Calculated properties

intermetallic VCo2Ni (0001) surface [R-3m, no. 166] by RPBE (remark: on the VCo3 side of (0001), next to Co and V) -> RPBE dissociative adsorption energy of H2S (adjacent fragments) -1.72 eV